First-principles data

Task: estimate the r2SCAN+D3(BJ) result for trigonal ordered Ga0.875Al0.125Se0.625S0.375 in P3m1 (+0.75% biaxial strain in the (0001) plane).
Answer: calculated E_g 1.49 eV

Task: estimate the LDA result for orthorhombic SrPtIn in Pnma.
Answer: density of states within about 0.4 eV of the Fermi energy 0.523 states/eV per atom